First-principles data

1. F-covered Si(100) at 5.1 F atoms/nm², starting from the clean p(2×2) buckled-dimer surface, removal of one surface atom as SiF4(g), 1.18 nm^2 surface supercell: HSE06//r²SCAN+rVV10 (remark: not checked against measurements; an upper bound) minimum removal energy over the sites sampled, any ligands coming from the surface 4.18 eV